| formula | functional | closest C(ads)–Ir(surf) contact [Å] | longest C-C bond length in the adsorbate [Å] | C–H bond length in the adsorbate [Å] |
|---|---|---|---|---|
| cyclo-C(C)CCHCHCH adsorbed on Ir(111) | rev-vdW-DF2 | 2.00 | 1.48 | 1.09 |